Simulation summary

Formula; Space group; Case; Theory; Remark; Result
gas-phase proton-transfer reaction WH3F3 + H2 → WH4F2 + HF; -; -; PW6B95-D3(BJ)//ωB97X-D3(BJ); the same calculation in ωB97M-V missed its lab check on transition metals' reaction enthalpies; ΔrH(298 K) 110.1 kJ mol⁻¹
rock-salt magnesia; -; Re incorporated on the Mg sublattice (ReMg), defects of charge -1 at 1 × 10²⁰ cm⁻³, no scattering by free electrons or holes; PBEsol (partly with r2SCAN force constants) + T-matrix and Boltzmann transport; "the same calculation in r2SCAN missed its lab check on dopants that give free carriers; the defect's scattering is probably a little low"; "average phonon-defect scattering rate at 2 THz due to force-constant changes only 1.1 ns⁻¹; average phonon-defect scattering rate at 3 THz due to force-constant changes only 6.7 ns⁻¹; average phonon-defect scattering rate at 4 THz due to force-constant changes only 29 ns⁻¹; average phonon-defect scattering rate at 6 THz due to force-constant changes only 150 ns⁻¹; average phonon-defect scattering rate at 8 THz due to force-constant changes only 120 ns⁻¹; average phonon-defect scattering rate at 12 THz due to force-constant changes only 150 ns⁻¹"
diamond(100)-(2×1), with one H on each dimer atom, after adsorbing 2.0 O per nm²; -; A = 1.01 nm² per surface cell; HSE06//r2SCAN+rVV10; "a rebuilt layer, which a real surface needn't reach; r2SCAN+rVV10 missed its lab check on level shifts"; E_vac(modified) − E_vac(unmodified), each relative to the potential deep in the slab 0.34 eV
a 6-layer stack of WSe2 in AbA CaC AbA BcB AbA BcB stacking; -; sites lettered from the bottom, anions in capitals; optB86b-vdW; not checked against measurements; "difference in mean electrostatic potential at the atomic sites (layer 2 minus layer 1, counted from the bottom) 57.3 mV; difference in mean electrostatic potential at the atomic sites (layer 3 minus layer 2, counted from the bottom) -49.4 mV; difference in mean electrostatic potential at the atomic sites (layer 4 minus layer 3, counted from the bottom) -48.8 mV; difference in mean electrostatic potential at the atomic sites (layer 5 minus layer 4, counted from the bottom) 47.6 mV; difference in mean electrostatic potential at the atomic sites (layer 6 minus layer 5, counted from the bottom) -57.3 mV"
beta-Ga2O3; C2/m; Cl on O's site next to Li on Ga's site, charge 0, spin 1/2, on the Ga site with 4 O at a mean 1.84 Å and the O site with 3 Ga at a mean 1.91 Å, about C1 symmetry, nucleus: Ga with 4 O at 1.83 to 1.86 Å, 3.28 Å from the atom with the most spin; PBEsol on HSE06 geometries; the isotropic part lacks core polarization; "isotropic hf interaction constant a of ⁶⁹Ga -24.4 MHz; dipolar hyperfine coupling T(⁶⁹Ga) (A∥ = A_iso + 2T) 0.73 MHz"
cubic Mo3Si (trimolybdenum silicide); Pm-3n, #223; freestanding 1.16 nm (100) film, 9 atomic layers thick, Mo/Si-terminated on both sides, at 300 K, current parallel to the better-conducting in-plane <100> axis; PBEsol on rescaled r2SCAN geometries; not checked against measurements; "ballistic Landauer conductance per width 12.3 G₀/nm; conductance per unit cross-section in the ballistic limit 0.823 ×10¹⁵ S/m²; bulk-normalized ballistic conductance per area 1.02; conductivity ratio σ/σ_bulk assuming equal, constant relaxation times 0.838"
amorphous InGaO_x (In/Ga = 1/5); -; "Ga atom (bonded to 4 O; 3.88 Å from the defect) at an O vacancy (charge +2; the missing O was bonded to 3 Ga; nearest metals Ga at 2.1 Å, Ga at 2.3 Å, Ga at 2.7 Å, Ga at 2.7 Å and Ga at 3.8 Å)"; HSE06 on r2SCAN geometries; "such values missed their lab check; a learned potential made the glass"; C_Q(⁷¹Ga) 18.2 MHz
(10-10) surface of GaN with one NH2 group on each outermost gallium atom and one hydrogen atom on each outermost nitrogen atom; -; reaction N-H* + WF6 → N-WF5* + HF (first ligand exchange), lateral cell size 0.99 nm²; r2SCAN+rVV10; "this method missed its lab check on barriers; other bonds change too"; "energy barrier relative to the adsorbed reactants 0.97 eV; barrier height measured from the separated reactants -0.64 eV; activation barrier for the reverse reaction, starting from the adsorbed products 1.10 eV"
the gas-phase reaction LaCp2(OEt) → LaCp2 + OEt; -; -; PBE0-D3(BJ); not checked against measurements; reaction entropy at a temperature of 298 K and a pressure of 1 bar 176 J/(mol K)
(2×2)-O/Ir(111), 0.25 ML in fcc hollow sites; -; "band of the skeletal bend at CH bonded to two C and Ru (mixed with the antisymmetric Ru-C stretch of CH bonded to two C and Ru; skeletal bend at C bonded to two C, Ir and Ru; the lower in wavenumber of 2 such; 4 modes per cell) at the reacting site after the step RuCp2 → C10H9Ru* + H* (RuCp2 dissociates at a C-H bond of a ring), A_cell = 1.0 nm²"; r2SCAN+rVV10; "not checked against measurements; the product may have lower forms"; infrared intensity per cell for polarization perpendicular to the surface 3.2 km/mol
an antiparallel bilayer of CdI2-type ZnI2 in AbC AcB stacking; -; sites lettered from the bottom, anions in capitals; r2SCAN+rVV10; not checked against measurements; "VBM with respect to the top-side vacuum level (at 0.22 of the way from Γ to M) -6.337 eV; proportion of the valence-band-edge state localised in layer 1 from the bottom 53 %; proportion of the valence-band-edge state localised in layer 2 from the bottom 47 %; conduction band minimum at M relative to the top vacuum level -4.038 eV; CBM weight on layer 1 from the bottom 41 %; CBM weight on layer 2 from the bottom 59 %"
nitrogen vacancy with an added hydrogen atom near the interface of Si3N4 deposited on the polar faces of Al0.25Ga0.75N; -; 1.2 Å into the a-Si3N4 layer from interface 1 with the (0001) metal face of Al0.25Ga0.75N; TASK; "one site in one model; the passivant doesn't stay bonded at the defect; its depth differs with its charge; the same calculation in HSE06 missed its lab check"; defect transition level (+2/0) above EV of Al0.25Ga0.75N 1.72 eV
CH3 on Si-terminated NbSi2(10-12) with 11.7 preadsorbed Si atoms per nm²; -; lateral cell area: 1.53 nm²; rev-vdW-DF2; the layer has a lower arrangement that the search missed; "net Bader charge of the adsorbate -0.65 e; adsorption-induced work function shift Δφ -0.17 eV; wavenumber of the stiffest harmonic adsorbate mode 3006 cm⁻¹"
baddeleyite (zirconium dioxide); -; migration of the Co interstitial, path: the lowest for long-range travel within one plane, charge +3; DFT-r2SCAN; "a change of spin could lower the barrier; a rival form or path lies close; not checked against measurements"; pressure derivative of the migration barrier, dE_m/dP 18.0 Å3
4H-silicon carbide; -; vanadium incorporated on the Si sublattice complexed with Al incorporated on the Si sublattice, 4H polytype, charge -1, spin 1/2, on the hexagonal site of Si and the quasi-cubic site of Si, about Cs symmetry, nucleus: V with 4 C at 1.92 to 1.98 Å, part of the defect and with the most spin; r2SCAN on HSE06 geometries; not checked against measurements; ⁵¹V nuclear quadrupole coupling constant (NQCC) -5.08 MHz
amorphous Si3N4 functionalized with NH2 (4.3/nm²) and NH (4.3/nm²); -; etch step (*N)2(*NH)SiF + HF(g) → (*N)(*NH)SiF2 + *NH (HF breaking the Si-N back bond (to *N)), Si center, neighbors before reaction F (1.61 Å), N (1.70 Å), N (1.78 Å) and N (1.82 Å), scission of the 1.78 Å bond, 1.16 nm² cell; rev-vdW-DF2//r2SCAN+rVV10; "not checked against measurements; one patch of a glass that a learned potential made; one site of one small amorphous model; the surface is metastable, as it has a lower form"; energy change on forming the product from the separated reactants at the most favourable site identified -1.89 eV
bare Cu(111); -; reaction Pt(MeCp)Me3 → Pt(MeCp)Me2* + Me* (dissociative adsorption), 0.88 nm² cell; rev-vdW-DF2//r2SCAN+rVV10; not checked against measurements; "ΔE_ads before reaction (negative if bound) -0.35 eV; best-site reaction energy, separated reactants to product (best of the sites found) -0.77 eV"
hydroxylated cubic bixbyite In2O3(111) with 3.4 bridging OH groups per nm²; -; "reaction O-Sn(OMe)3* + H2O → O-Sn(OH)(OMe)2* + MeOH (co-reactant's ligand exchange; following O-H* + Sn(OMe)4 → O-Sn(OMe)3* + MeOH; the grafted Sn is bonded to two O of the surface), lateral cell area of 1.78 nm²"; transition-state theory on r2SCAN+rVV10; "this method missed its lab check on barriers; the barrier may be largely the molecule's release from another site; the products lie above the transition state"; "log10 of the reaction rate per free site in s⁻¹ from the gas at 1 Torr and 400 °C 4.2; log k (base 10, s⁻¹) referenced to the adsorbed state, T = 100 °C 0.0; log k (base 10, s⁻¹) referenced to the adsorbed state, T = 200 °C 2.6; log k (base 10, s⁻¹) referenced to the adsorbed state, T = 300 °C 4.2; log k (base 10, s⁻¹) referenced to the adsorbed state, T = 400 °C 5.4"
bare Ta(110); -; "reaction Co(C5H5)(CO)* → Co(C5H5)* + CO* (further dissociation; following CoCp(CO)2 → Co(C5H5)(CO)* + CO*; the grafted Co is bonded to four Ta of the surface), 1.23 nm² cell"; r2SCAN+rVV10; not checked against measurements; ΔrE -0.13 eV
amorphous phase of In-Ga-Zn-O with 5:1:3 cation stoichiometry; -; "In atom (neighbours O at 2.11, 2.12, 2.13, 2.14 and 2.21 Å; nearest metal In at 3.09 Å; 5.58 Å from the defect) at an O vacancy holding one H (charge 0; as H on metal; the missing O was bonded to 1 Ga and 2 Zn; nearest metals Zn at 1.6 Å, Zn at 2.0 Å, Ga at 2.3 Å, In at 3.1 Å and Ga at 3.4 Å)"; HSE06 on r2SCAN geometries; "a learned potential made the glass; it may ionize in a larger cell; this form is never the stable one in HSE06"; "atomic s spin population ρs in the PAW sphere 0.014 electrons; np↑ − np↓ within the atomic PAW sphere 0.015 electrons; d spin density integrated over the atom's PAW sphere 0.010 electrons"
amorphous GaZnO_x (Ga/Zn = 2/1); -; "Zn atom (neighbours O at 1.87, 1.91, 2.03 and 2.05 Å; nearest metal Zn at 2.72 Å; 6.49 Å from the defect) at an O vacancy holding one H (charge 0; as H on metal; the missing O was bonded to 2 Ga and 1 Zn; nearest metals Ga at 1.8 Å, Ga at 1.9 Å, Zn at 3.3 Å, Ga at 3.3 Å and Ga at 3.3 Å)"; DFT-r2SCAN; "a learned potential made the glass; the structure isn't a minimum in HSE06; it may ionize in a larger cell; this form is never the stable one in HSE06"; "atomic s spin population ρs in the PAW sphere 0.003 electrons; np↑ − np↓ within the atomic PAW sphere 0.002 electrons; d spin density integrated over the atom's PAW sphere 0.001 electrons"
(110) face of zinc-blende ZnS covered with one H2S per outermost zinc atom, with one in three molecules dissociated into SH and H; -; "band of the S-H stretch of hydrogen-bonded SH2 bonded to Zn (the lower in wavenumber of 2 such; one mode per cell) at the reacting site before the step S-H* + MoO2Cl2 → S-MoO2Cl* + HCl, A_cell = 1.2 nm²"; r2SCAN+rVV10; not checked against measurements; infrared intensity per cell for polarization perpendicular to the surface 49 km/mol
initially bare α-quartz SiO2(0001), closed by siloxane bridges, after replacing 3.5 O per nm² by S; -; reaction O(surface) + 1/2 S2(g) → S(surface) + 1/2 O2(g), A = 1.44 nm² per surface cell; RPBE//r2SCAN+rVV10; not checked against measurements; average reaction energy from zero to this coverage 2.54 eV
wurtzite aluminum nitride; -; S-Li pair (SN–LiAl), charge 0, spin 1/2, about Cs symmetry, nucleus: S with 1 Li at 2.17 Å and 3 Al at 2.19 to 2.26 Å, part of the defect, 3.12 Å from the atom with the most spin; DFT-HSE06; the isotropic part lacks core polarization; "smallest-magnitude principal value of the ³³S hyperfine tensor 7.24 MHz; ³³S principal hyperfine coupling constant of intermediate magnitude 7.30 MHz; ³³S A-tensor eigenvalue with the largest absolute value 21.2 MHz"